compound & space group & case & method & remark & result \\
\hline
spinel MgV2O4 & Fd-3m & +2% biaxial strain in the (001) plane & PBEsol+DMFT & not the ground state & maximum dynamically screened moment of a d shell in the paramagnetic state 1.919 μ_B; largest equal-time local magnetic moment of any d shell 2.139 μ_B \\
gamma′-trinickel aluminide & - & - & PBEsol+DMFT & - & maximum dynamically screened moment of a d shell in the paramagnetic state 0.148 μ_B; largest equal-time local magnetic moment of any d shell 0.999 μ_B; ratio of the quasiparticle effective mass to the band mass 1.654 \\
Ti2SeO & P-62m & - & PBEsol+DMFT & - & maximum dynamically screened moment of a d shell in the paramagnetic state 0.063 μ_B; largest equal-time local magnetic moment of any d shell 1.538 μ_B; ratio of the quasiparticle effective mass to the band mass 1.281 \\
TiTa$_2$Si$_2$ & P4/mbm & - & PBEsol+DMFT & - & maximum dynamically screened moment of a d shell in the paramagnetic state 0.057 μ_B; largest equal-time local magnetic moment of any d shell 1.592 μ_B; ratio of the quasiparticle effective mass to the band mass 1.070 \\
PtPdCo4 & F-43m & - & PBEsol+DMFT & - & maximum dynamically screened moment of a d shell in the paramagnetic state 1.238 μ_B; largest equal-time local magnetic moment of any d shell 1.747 μ_B; ratio of the quasiparticle effective mass to the band mass 3.111 \\
stannite Cu2MnSnSe4 & I-42m & -1% biaxial strain in the (001) plane & PBEsol+DMFT & - & maximum dynamically screened moment of a d shell in the paramagnetic state 4.466 μ_B; largest equal-time local magnetic moment of any d shell 4.513 μ_B \\
Co$_2$AuCu & P4/mmm & - & PBEsol+DMFT & - & maximum dynamically screened moment of a d shell in the paramagnetic state 1.546 μ_B; largest equal-time local magnetic moment of any d shell 1.829 μ_B; ratio of the quasiparticle effective mass to the band mass 7.750 \\
Zr$_2$Nb$_2$CN & P3m1 & - & PBEsol+DMFT & - & maximum dynamically screened moment of a d shell in the paramagnetic state 0.088 μ_B; largest equal-time local magnetic moment of any d shell 1.685 μ_B; ratio of the quasiparticle effective mass to the band mass 1.035 \\
PdNO2F6 & Cmmm & at 1.5 GPa & PBEsol+DMFT & - & maximum dynamically screened moment of a d shell in the paramagnetic state 0.726 μ_B; largest equal-time local magnetic moment of any d shell 1.380 μ_B \\
Ba4Mn4Sn3Ge & I4mm & - & PBEsol+DMFT & not the ground state & maximum dynamically screened moment of a d shell in the paramagnetic state 3.558 μ_B; largest equal-time local magnetic moment of any d shell 3.685 μ_B \\
ScTi2B6 & P6/mmm & - & PBEsol+DMFT & - & maximum dynamically screened moment of a d shell in the paramagnetic state 0.039 μ_B; largest equal-time local magnetic moment of any d shell 1.544 μ_B; ratio of the quasiparticle effective mass to the band mass 1.064 \\
V$_3$MoS$_5$Se$_3$ & P3m1 & on the lattice of W3MoS5Se3 & PBEsol+DMFT & - & maximum dynamically screened moment of a d shell in the paramagnetic state 0.518 μ_B; largest equal-time local magnetic moment of any d shell 1.837 μ_B; ratio of the quasiparticle effective mass to the band mass 1.510 \\
Sr$_2$MnO$_3$ & Immm & -0.5% uniaxial strain along [010] & PBEsol+DMFT & - & maximum dynamically screened moment of a d shell in the paramagnetic state 4.579 μ_B; largest equal-time local magnetic moment of any d shell 4.623 μ_B \\
FeNi$_5$ & Cmmm & - & PBEsol+DMFT & - & maximum dynamically screened moment of a d shell in the paramagnetic state 2.533 μ_B; largest equal-time local magnetic moment of any d shell 2.756 μ_B \\
AlNiCu & P4mm & - & PBEsol+DMFT & - & maximum dynamically screened moment of a d shell in the paramagnetic state 0.226 μ_B; largest equal-time local magnetic moment of any d shell 1.002 μ_B; ratio of the quasiparticle effective mass to the band mass 1.544 \\
Hf$_2$TiSe$_6$ & P$\bar{3}$m1 & on the lattice of Hf2TiS6 & PBEsol+DMFT & - & maximum dynamically screened moment of a d shell in the paramagnetic state 0.000 μ_B; largest equal-time local magnetic moment of any d shell 1.416 μ_B; ratio of the quasiparticle effective mass to the band mass 1.026 \\